AgPF6 in Fm-3m
functional: PBEsol
mean atomic volume: 16.7 A^3/atom

orthorhombic InGa3As4 in Pmm2, +0.5% biaxial strain parallel to (010)
functional: LDA
mean atomic volume: 23.6 A^3/atom

Ca3AlN3 in P4/mmm, +2% uniaxial strain along [001]
functional: WC
mean atomic volume: 16.0 A^3/atom

orthorhombic Au4CuSn in Cmmm
functional: PBEsol
mean atomic volume: 16.9 A^3/atom